Within TM, the point defect Mo_Ta in K2TaRuO6 [Fm-3m, no. 225] (1 in every 4 substituted) (remark: not the ground state; doubtful: it includes the strain energy of another functional's geometry) is found to have a substitution energy of 2.46 eV.
Within HSE, the point defect Nb_Ta (8-fold site) in Ta3Ru4Al [R-3m, no. 166] (1 in every 12 substituted) is found to have a substitution energy of 0.18 eV.
The point defect Au_Ag in AgTaCl6 [R-3, no. 148] (1 in every 4 substituted) was studied in HSE (remark: doubtful: it includes the strain energy of another functional's geometry), where its substitution energy equals 1.49 eV.
The point defect Sb_Ta in tantalum pentoxide [Cmmm, no. 65] (1 in every 8 substituted) was studied in MACE-MPA-0 (machine-learned potential), where its substitution energy equals 5.64 eV.
Within HSE, S substituting for N in Ti3Ga2N [P4132] (1 in 4) is found to have a substitution energy of 0.49 eV.
Within BEEF-vdW, the point defect Mg_In in Hf5NbIn2 [C2/m, no. 12] (1 in every 8 substituted) (remark: doubtful: it includes the strain energy of another functional's geometry) is found to have a substitution energy of 0.30 eV.
Within r²SCAN, Sn substituting for Ir in Mo3Ir [Pm-3n] (1 in 8) is found to have a substitution energy of 0.74 eV.
Within PET-OMAD-S (machine-learned potential), the point defect Sc_Hf (6-fold site) in Hf2Ir [Fd-3m, no. 227] (1 in every 16 substituted) is found to have a substitution energy of -0.05 eV.
Within GGA-PBEsol, the point defect In_Al in RuAl2 [Fddd, no. 70] (1 in every 32 substituted) is found to have a substitution energy of 1.55 eV.
The point defect Zn_Au (6-fold site) in Au7CuIn2Sb2 [Fmmm, no. 69] (1 in every 14 substituted) was studied in HSE (remark: doubtful), where its substitution energy equals 0.41 eV.
The point defect La_Ca in CaPd4P2 [P42/mnm, no. 136] (1 in every 4 substituted) was studied in PET-OMAD-S (machine-learned potential), where its substitution energy equals -0.81 eV.
The point defect Se_Sb (site 3 of 3) in ordered Ga0.8Al0.2As0.4Sb0.6 [Cm, no. 8] (1 in every 9 substituted) was studied in SevenNet-0 (machine-learned potential), where its substitution energy equals -0.82 eV.
The point defect Bi_Ge in Ti4Co7Ge6 [Im-3m, no. 229] (1 in every 12 substituted) was studied in HSE, where its substitution energy equals 2.62 eV.
Within PET-OMat-S+D3(BJ) (machine-learned potential), the point defect Zn_Al (next to 3 As and 1 P) in In3Al3PAs5 [Pm, no. 6] (1 in every 6 substituted) is found to have a substitution energy of 0.80 eV.
Within SevenNet-0 (machine-learned potential), Sn substituting for Al in CuHg2AlTe4 [Pmn21] (1 in 4) is found to have a substitution energy of 0.76 eV.
Within HSE, the point defect Zn_In (next to 3 In and 6 La) in La3Co2In4 [P3, no. 143] (1 in every 12 substituted) (remark: doubtful: it includes the strain energy of another functional's geometry) is found to have a substitution energy of 0.24 eV.